First-principles data

At the DFT (PBE) level, a neutral B vacancy (next to 2 B, 3 Fe and 4 Ni) in FeNiB2 (Pmn21) (32-atom cell, from the pure elements) shows a defect formation enthalpy ΔHf of 0.93 eV.
At the DFT (PBE) level, the (100) surface of marcasite-type ruthenium diarsenide (No. 58) (11.0 Å thick layer) shows a surface energy of 1.95 J m⁻².
According to WC, the (110) surface of indium monobismuthide (No. 216) (7.3 Å thick layer) has a N(E) within ~0.2 eV of EF of 0.121 states/eV per atom.
According to DFT (PBEsol), Hg4Te3Se (No. 215) has a Poisson's ratio (Voigt–Reuss–Hill average) of 0.360.
According to r2SCAN+D3(BJ)-ATM, the (001) surface of rock-salt HfN (Fm-3m) (9.1 Å film) has a N(E) within ~0.2 eV of EF of 0.477 states/eV per atom.
According to optB88-vdW, Na2H (P-3m1) has a N(E) within ~0.4 eV of EF of 0.183 states/eV per atom.
According to DFT (PBEsol), Cr2SbTe (No. 187) has a magnetization M of 1.48 μB/atom.
At the DFT-LDA level, aluminum silicide (Al3Si) (No. 194) shows a calculated VBM–CBM gap of 0.00 eV.
According to DFT-LDA, the (11-20) surface of cobalt monoaluminide (No. 187) (8.1 Å thick layer) has a magnetization M of 0.27 μB/atom.
According to DFT (PBEsol), Ti2GeNiSi2 (No. 5) has a N(E) within ~0.4 eV of EF of 0.808 states/eV per atom.
At the DFT (PBE) level, titanium cobalt silicide (TiCoSi) (No. 189) shows an a of 6.024 Å and a lattice constant c of 3.713 Å.
At the PBE+D3(BJ) level, orthorhombic cadmium orthostannate shows a calculated lowest direct bandgap of 0.524 eV.
According to TPSS, Ta8BC3 (No. 89) (remark: doubtful: it includes the strain energy of another functional's geometry) has a ΔH_mix relative to Ta2B (I4/mcm) and Ta2C (I4/mcm) of -3.427 meV atom⁻¹.
Experimentally, GaS (P63/mmc) has an ionisation energy of 6.5 eV. According to vdW-DF-C09, a sheet of GaS (R-3m) (1 layer) has an ionisation energy of 6.20 eV.
At the DFT (PBE) level, the neutral point defect V_O (site 7 of 8) in ZrTi2GeO8 (No. 6) (24-atom supercell, referenced to the pure elements) shows a defect formation enthalpy ΔHf of 5.85 eV.
According to HSE06@PBE, the (11-20) surface of calcium cadmium fluoride (CaCdF4) (No. 166) (7.6 Å thick layer) has a conduction band minimum below the vacuum level of 2.56 eV.